Calculated properties

Q: What does r²SCAN on HSE06 geometries give for H in an interstitial position complexed with an Al substitutional on Si in quartz (O2Si) (P3_221) (charge -1, spin 1/2, about C1 symmetry, nucleus: O with 2 Si at 1.60 to 1.63 Å, 2.41 Å from the atom with the most spin) (remark: this charge is never the stable one)?
A: The C_Q(¹⁷O) is -5.22 MHz and the Voronoi spin population of the atom is 0.023 electrons.

Task: estimate the scalar-relativistic r²SCAN result for the isolated neutral Si–Pd diatomic system (lowest electronic state found).
Answer: energy gap between the two lowest electronic configurations found at 0.8 Å 0.07 eV, energy gap between the two lowest electronic configurations found at 0.9 Å 0.66 eV, energy gap between the two lowest electronic configurations found at 1 Å 0.13 eV, energy gap between the two lowest electronic configurations found at 1.1 Å 0.25 eV, energy gap between the two lowest electronic configurations found at 1.2 Å 0.59 eV and energy gap between the two lowest electronic configurations found at 1.3 Å 0.20 eV

Q: What does r²SCAN+rVV10//rev-vdW-DF2 give for SiF2I2 on the Si-terminated (10-12) surface of NbSi2 (remark: the same calculation in rev-vdW-DF2 missed its lab check on binding energies)?
A: The G_ads (harmonic), 10 Pa, 200 °C is 0.77 eV, the G_ads (harmonic), 10 Pa, 300 °C is 1.03 eV and the G_ads (harmonic), 10 Pa, 400 °C is 1.28 eV.

Task: estimate the harmonic transition-state theory on rev-vdW-DF2 result for the reaction AlCl* → Al* + Cl* on Al-terminated Al3Ta(110) (remark: this method missed its lab check on barriers; the saddle is mainly another motion than the bond's breaking).
Answer: log₁₀ of the forward rate constant k_f (s⁻¹) at 200 °C 11.1, log₁₀ of the forward rate constant k_f (s⁻¹) at 300 °C 11.4, log₁₀ of the forward rate constant k_f (s⁻¹) at 400 °C 11.6, log10(k_rev/s⁻¹) at 300 °C, per site at unit coverages 8.9 and log10 of the reactive sticking coefficient at 300 °C 0.0

Q: What does r²SCAN with spin–orbit coupling + Boltzmann transport with a constant mean free path give for Ga12Lu4Pd (Im-3m) (r2SCAN structure) (remark: the same calculation in r2SCAN missed its lab check)?
A: The initial slope dρ_H/dB of the ordinary Hall resistivity at 295 K (negative if electron-like) is 2.63 ×10⁻¹⁰ m³/C.

Q: What does r²SCAN-D4/SMD//B3LYP-D4 give for the aqueous cleavage of the Si-H bond of Si(OSiH3)3-H (a cluster model of silicon's native oxide) by water (helped by NH3) (3 further explicit waters, etchant at 1 mol/L, associative path) (remark: this method missed its lab check; the change with temperature is unreliable)?
A: The log10 of the Eyring rate constant per bond (s⁻¹) at 80 °C and 1 M etchant is 2.3.

Task: estimate the optB88-vdW//rev-vdW-DF2 result for the reaction Ru(Me-amd)2(CO)* → Ru(Me-amd)2* + CO* on Ru(10-15) (Me-amd: N,N'-dimethylacetamidinate) (remark: the same calculation in rev-vdW-DF2 missed its lab check; an earlier saddle may be higher).
Answer: E_TS − E_IS, with the adsorbed reactant as initial state 0.00 eV

Q: What does HISS give for an O vacancy near the interface of amorphous Al2O3 on amorphous InGaZn4O7 (5.2 Å into the amorphous Al2O3 from interface 1, at a site bonded to 3 Al, Fermi level at the VBM of amorphous InGaZn4O7, against O2 molecules) (remark: one site in one model; a nearby site is lower; a lower state of another sort isn't counted; includes a wider rearrangement of the stack; not converged with the cell's size; a lower structure may be missing; not checked against measurements)?
A: The formation energy of the +2 charge state is -2.38 eV.